Crystal, Symmetry, Case, Theory, Result
Ca1 O3 Ti1, Pm3̄m, -, PBEsol, lowest optical phonon frequency at Γ (imaginary shown as negative) -143.9 1/cm
Mg2SSe, P-4m2, -0.8% uniaxial strain along [001], GW (G0W0@PBE), calculated Eg 4.29 eV
Ge2 Ru1 Si2 Zr1, C2, -, PBE, calculated Eg 0.00 eV
TaCrN2, P4/mmm, -, HSE06, net magnetic moment μ 0.69 μB/atom